First-principles data

* La2NBr2F (space group Ibam), Mg on La's site: r2SCAN with HSE06 band edges emission FWHM at 300 K for electron capture in charge state 0 0.56 eV
* monoclinic ordered AgGaSe₁.₅S₀.₅ (space group C2), gallium-on-silver antisite: r2SCAN with HSE06 band edges (remark: further charges may be stable) full width at half maximum of the emission band at 300 K for hole capture at charge +1 0.39 eV
* tetragonal SnTiO₄ (space group I4₁md), titanium interstitial: r2SCAN with HSE06 band edges (remark: further charges may be stable) full width at half maximum of the emission band at 300 K for hole capture at charge +3 0.66 eV
* monoclinic Bi₂Si₂O₇ (space group C2/m), substitutional fluorine impurity at the oxygen site, 8j site at (0.25, 0.15, 0.25): r2SCAN with HSE06 band edges (remark: further charges may be stable) full width at half maximum of the emission band at 300 K for hole capture at charge 0 0.75 eV
* monoclinic Ga₂Ca₃P₄ (space group C2/c), gallium-on-calcium antisite, 4e Wyckoff site, (x, y, z) = (0, 0.1, 0.25): r2SCAN with HSE06 band edges (remark: further charges may be stable) emission FWHM at 300 K for electron capture in charge state 0 0.32 eV
* Cd4BeS5 (space group I-4), S on Cd's site: r2SCAN with HSE06 band edges (remark: further charges may be stable) emission FWHM at 300 K for electron capture in charge state +1 0.42 eV
* rhombohedral ZrY₂CaO₆ (space group R3), substitutional lithium impurity at the calcium site: r2SCAN with HSE06 band edges emission FWHM at 300 K for electron capture in charge state 0 0.67 eV
* monoclinic double perovskite NbInSr₂O₆, substitutional nitrogen impurity at the oxygen site, 4e Wyckoff site, (x, y, z) = (0.19, 0.21, 0.46): r2SCAN with HSE06 band edges (remark: further charges may be stable) emission FWHM at 300 K for electron capture in charge state 0 0.70 eV